clean W(100) surface, one impact of a neutral 8 eV He atom, incident along the normal, on a line that passes 1.45 Å from W at the top and 1.35 Å from W 1.5 Å below the top, slab at 0 K
functional: r2SCAN molecular dynamics
remark: one trajectory, not a mean
E_kin of the remaining atoms at the final time step (177 fs): 1.41 eV
net potential energy gained by the end of the 177 fs simulation: 1.85 eV
heat carried away to the surrounding material via damping during the entire 177 fs simulation: 0.40 eV